Task: estimate the RPBE on rescaled rev-vdW-DF2 geometries result for Ti(0001) with subsurface interstitial O (areal oxygen concentration 1.9 nm⁻², lowest-energy configuration with the atom 2.15–4.3 Å below the surface) (remark: the same calculation in rev-vdW-DF2 missed its lab check on pure metals; magnetic, but relaxed without spin).
Answer: absorption energy (O taken from gaseous H2O minus H2, negative if exothermic) -2.88 eV and energy relative to O on the surface 0.41 eV

Q: What does BEEF-vdW on rescaled rev-vdW-DF2 geometries give for subsurface interstitial S under the TiN(100) surface (1.4 S atoms/nm², most stable site 2.15 to 4.3 Å deep) (remark: the same calculation in rev-vdW-DF2 missed its lab check on pure metals; a host atom moved far off its site; metastable, as a structure with a displaced host atom lies over 1 eV lower)?
A: The absorption energy (S taken from gaseous H2S minus H2, negative if exothermic) is 8.63 eV and the energy relative to S on the surface is 9.29 eV.